Computed values

Formula & Space group & System & Theory & Lowest optical phonon at the zone centre (negative if imaginary) [cm⁻¹] \\
\hline
TaNiGa & F$\bar{4}$3m & biaxially strained by -1% in the (001) plane & HSE & 201.1 \\